Computed values

[r²SCAN+rVV10] C7H4AgBrO3 (space group P21/c): number of electrons in occupied 4d states per Ag atom = 9.9, centre of gravity of the occupied Ag 4d states with respect to the top of the valence band = -1.99 eV, number of electrons in occupied 1s states per H atom = 0.6, centre of gravity of the occupied H 1s states with respect to the top of the valence band = -6.74 eV, number of electrons in occupied 2p states per C atom = 2.6, centre of gravity of the occupied C 2p states with respect to the top of the valence band = -5.50 eV
[r2SCAN] Hf2PtCu3 (space group P4mm): E_f = -0.45 eV atom⁻¹
[r2SCAN] GaAu4Ag (space group Imma): Ag-site Vzz = -1.16 ×10²¹ V/m², EFG asymmetry (Ag) = 0.75, Ga-site Vzz = 8.63 ×10²¹ V/m², EFG asymmetry (Ga) = 0.52, Ga NQCC (absolute value) = 35.7 MHz, max. NQR freq. (Ga) = 18.6 MHz
[r2SCAN] Na8CmSi6O18 (space group R-3m): Cm-site μ_spin magnitude (incl. SO coupling) = 5.44 μB, spin contribution to the total magnetic moment with SOC = 5.81 μB per formula unit